Computed values

compound	symmetry	theory	result
TlSbTe2	R-3m	PBEsol	shear modulus (Hill average) 22.08 GPa; Young's modulus (Hill average) 55.17 GPa; elastic constant C11 71.92 GPa; elastic constant C12 17.09 GPa; elastic constant C13 27.35 GPa; elastic constant C33 45.89 GPa
CdZnS2	#156	PBEsol	shear modulus (Hill average) 23.18 GPa; Young's modulus (Hill average) 62.38 GPa; elastic constant C11 95.45 GPa; elastic constant C12 52.04 GPa; elastic constant C13 46.74 GPa
cubic perovskite YRh3B	-	PET-OMAD-S (machine-learned potential)	shear modulus (Hill average) 84.54 GPa; Young's modulus (Hill average) 220.5 GPa; elastic constant C11 337.6 GPa; elastic constant C12 112.2 GPa; elastic constant C44 69.63 GPa; Poisson's ratio (Hill average) 0.304
ZrTaAl2	P4/mmm	PET-OMAD-S (machine-learned potential)	shear modulus (Hill average) 62.09 GPa; Young's modulus (Hill average) 160.6 GPa; elastic constant C11 231.3 GPa; elastic constant C12 57.95 GPa; elastic constant C13 97.66 GPa; elastic constant C33 193.8 GPa